compound & space group & system & method & remark & result \\
\hline
V_As + 2F defect close to the interface of Al2O3 on In0.5Ga0.5As(001) with cation termination & - & 2.0 Å into the In0.5Ga0.5As from interface 1, the upper cation-terminated (001) face of In0.5Ga0.5As against Al2O3 & TASK & one site in one model; the same calculation in HSE06 missed its lab check & (+1/-1) charge transition level above the VBM of In0.5Ga0.5As 0.68 eV \\
Ta_3 supported on the 0.5 ML (2×1) phase of O chemisorbed in the threefold hollows of W(110) & - & lowest form found, including any reaction with the surface & r2SCAN+rVV10 & this method missed its lab check; it reacts with the surface, and a lower structure may well be missing & per-atom dissociation energy of the supported cluster into isolated adatoms 1.17 eV; formation energy per metal atom (reference: bulk metal) 0.07 eV; E_bind per atom, free-atom reference (positive = stable) 8.24 eV \\
amorphous phase of Sc2O3 & - & one N2 molecule, at one cell's bottleneck, in a ring of 5 Sc and 5 O atoms, centred 1.63 Å from the nearest atom of the undisturbed glass, closest contact N to O 2.22 Å & PBE0-D3(BJ) on r2SCAN+rVV10 geometries & not checked against measurements; a learned potential made the glass; bonds of the glass change; for the intact gas, which may also react with the glass; a lower path may be missing & activation energy for permeation, from the gas phase to the top of the easiest path through the glass 4.67 eV; Ea for diffusion (highest transition state on the easiest route through the glass vs. the most stable site) 2.82 eV \\
WN & Pm-3m & He migration by the interstitial mechanism, under 1 bar of He, as if the solution stayed dilute and no compound formed & RPBE + harmonic transition-state theory on rescaled r2SCAN geometries and vibrations & not checked against measurements; one saddle of the network is mostly a move of host atoms, with an assumed prefactor; a lower path may have been missed & log10 permeability in atoms/(m·s) at 100 °C -72.8; log10 permeability in atoms/(m·s) at 400 °C -33.2; log10 permeability in atoms/(m·s) at 800 °C -14.8 \\
atomic I adsorbed on Si-terminated CoSi2(111) precovered with 0.7 iPr-dad per nm² & - & 1.49 nm² cell, iPr-dad: 1,4-diisopropyl-1,4-diazabutadiene & rev-vdW-DF2 & - & net charge of the adsorbed species by Bader analysis -0.30 e; adsorption-induced work function change 0.02 eV; ω_max of the adsorbate (harmonic) 106 cm⁻¹ \\
interstitial H in amorphous In-Si oxide (In:Si = 5:1) & - & mean over samples & DFT (r2SCAN) & a learned potential made the glass; not checked against measurements; the RPA puts such levels lower in energy; some of its traps are shallow in r2SCAN, and may ionise in a larger cell & E_CBM − ε(+1/-1), each charge state in its own ground-state site -0.72 eV \\
amorphous Ga-Zn mixed oxide with a molar Ga-to-Zn ratio of 1:5 & - & O atom (bonded to 1 Ga and 2 Zn; 3.34 Å from the defect) (the lower in shift of 2 such) at interstitial H (charge +1; as a hydroxyl; nearest metals Zn at 2.4 Å, Ga at 2.5 Å, Zn at 2.6 Å, Zn at 2.6 Å and Zn at 2.8 Å) & DFT (r2SCAN) & not checked against measurements; a learned potential made the glass; includes a lasting rearrangement of the glass; without the cell's charged background, about 0.2 eV higher per unit of positive charge; with the core hole its sign may differ & O 1s XPS binding energy shift (initial-state approximation) referenced to the mean of all O sites in the defect-free film -0.49 eV; initial-state O 1s core-level binding energy shift relative to the same atom in the defect-free structure -0.07 eV \\
amorphous In-Zn oxide (In:Zn = 5:1) & - & O atom (of a hydroxyl; neighbours Zn at 1.97 Å (which has 3 O), In at 2.13 Å (6 O), In at 2.36 Å (6 O); H at 1.048 Å; 1.05 Å from the defect) at interstitial H (charge -1; as a hydroxyl; nearest metals Zn at 2.4 Å, In at 2.6 Å, In at 2.6 Å, In at 2.7 Å and In at 2.9 Å) & r2SCAN ΔSCF & a learned potential made the glass; metals trap two of the electrons, and in HSE06 such forms are almost never as stable as charge +1; includes a lasting rearrangement of the glass; without the cell's charged background, about 0.2 eV higher per unit of positive charge & O 1s binding energy relative to the average for oxygen in the defect-free film 0.42 eV \\
diamond-cubic Ge & - & substitutional Ta impurity, at the measured lattice, charge -1, spin 1, about Td symmetry & DD-PBE0 on HSE06 geometries & - & total germanium spin population 0.69 electrons; total tantalum spin population 1.31 electrons \\
TaSi2 & #180 & C40 structure, in tension along [2-1-10], other stresses relaxed & DFT (r2SCAN) & - & tensile stress (true) at 15% extension 29.0 GPa; tensile stress (true) at 17.5% extension 29.7 GPa; tensile stress (true) at 20% extension 29.6 GPa; tensile stress (true) at 22.5% extension 28.6 GPa \\
6-atom Sb nanocluster on the (0001) face of 4H-SiC, with one hydrogen atom bound to each outermost silicon atom & - & lowest form found, unreacted with the surface & r2SCAN+rVV10 & this method missed its lab check & E_bind per atom, free-atom reference (positive = stable) 2.32 eV; binding energy relative to separate adsorbed clusters of 4 and 2 atoms (positive if bound) 1.40 eV; binding energy relative to separate adsorbed clusters of 3 and 3 atoms (positive if bound) 2.77 eV \\
Mg,W-codoped polar orthorhombic Hf0.5Zr0.5O2 (Pca2₁) with 6.25% Mg and 6.25% W on the cation sites & - & stress-free, one quasi-random Hf14Zr14Mg2W2O64 cell, uniform polarization reversal with oxygen crossing the cation planes, through Pbcm & r2SCAN+rVV10 & this method missed its lab check; real films switch at far lower fields & Ec,int from the path's maximum slope, forward direction 15.6 MV/cm; theoretical intrinsic coercivity from the steepest slope of the polarization-reversal path, backward 14.9 MV/cm \\